DFT results

We ran BEEF-vdW on La₂ScAg [P4mm] and found that its density of states within about 0.4 eV of the Fermi energy is 1.492 states/eV per atom. We ran PBEsol on ZrSnPtSe₄S₂ [Cm] (remark: doubtful: it includes the strain energy of another functional's geometry) and found that its ZrSnPtS₆–ZrSnPtSe₆ mixing energy (Cm endmembers as reference) is 3.159 meV atom⁻¹. When a neutral missing S atom (v_S) (4-fold site) in KAlS₂ [C2] (32-atom cell, μi = μi(pure element)) is calculated with r2SCAN, the formation enthalpy is 3.81 eV. When Pt substituting for Ni in NbNi2Zn3 [P4/mmm] (1 in 8) is calculated with HSE06, the density of states within about 0.4 eV of the Fermi energy is 0.360 states/eV per atom. When NbRu2Al [Fm-3m] is calculated with r2SCAN, the density of states within about 0.4 eV of the Fermi energy is 0.075 states/eV per atom. When TaRhCoZn(110) [F4̄3m] (film 6.4 angstroms in thickness) is calculated with PBEsol, the density of states within about 0.2 eV of the Fermi energy is 0.691 states/eV per atom and the maximum site-projected spin moment is 0.000 Bohr magnetons. When Ag₂Cu(101) [P4/nmm] (film 8.2 angstroms in thickness) is calculated with HISS (remark: doubtful: it includes the strain energy of another functional's geometry), the surface energy σ is 1.03 J/m^2. When Rb₂NaLiTe₂ [P4̄m2] is calculated with WC, the computed energy gap is 2.04 eV. We ran HSEsol on Ga₃AlAs₃Sb(112̄0) [R3m] (film 10.2 angstroms in thickness) and found that its electron affinity (EA) is 4.16 eV. When Sc₃Ru₂Ga [P4/mmm] is calculated with PBEsol, the bulk elastic modulus is 127 GPa. When Cu incorporated on the Ge sublattice (Cu_Ge) in ilmenite-type ZnGeO₃ [R3̄] (1 out of 8) is calculated with HSE06 (remark: doubtful: it includes the strain energy of another functional's geometry), the substitutional energy is 6.32 eV. When W substituting for Mo in TiMoN2 [P63/mmc] (1 in 8) is calculated with r2SCAN, the a is 2.861 Å, the unit cell dimension c is 11.13 Å, the mean dopant–neighbour distance over the 6 closest atoms is 2.136 Å and the lattice volume change on a per-atom basis is 0.094 %.